crystal & space group & system & functional & remark & result \\
\hline
Cd2ZnC10N4O8H14Cl4 & P-1 & - & HSE06 & - & calculated lowest direct bandgap 4.179 eV; Hill shear modulus 7.62 GPa; Young's modulus E in the Hill approximation 19.85 GPa; ν$_{VRH}$ 0.303; longitudinal sound velocity v$_l$ (polycrystalline) 3.469 km/s; v$_t$ (polycrystal) 1.844 km/s \\
orthorhombic FrKMnF$_5$ & Pmmm & - & PBEsol & doubtful & conduction-band effective mass 8.59 m_0 \\
orthorhombic Ba$_3$GeAlSn$_2$ & Imm2 & - & HSE06 & - & calculated band gap 0.00 eV \\
RuCo5Cu2 & Immm & +3% shear strain between [001] and [100] & r2SCAN & - & mean nearest-neighbor separation 2.518 Å; shortest bond length from Ru to its first coordination sphere 2.518 Å; longest Ru bond length in the first coordination shell 2.571 Å \\
orthorhombic Cd$_2$Sn$_2$Se$_3$Te & Amm2 & - & HISS+SOC & - & calculated band gap 0.00 eV \\
monoclinic Mg$_2$Zn$_5$STe$_6$ & Cm & - & HSE06 & - & calculated lowest direct bandgap 2.088 eV \\
hexagonal V$_2$GaC & P6$_3$/mmc & (10$\bar{1}$0) in-plane biaxial strain of -2.4% & HSE06 & - & atomic volume 11.2 Å³/atom \\
monoclinic HgHO & C2/m & - & rev-vdW-DF2 & - & atomic volume 17.3 Å³/atom \\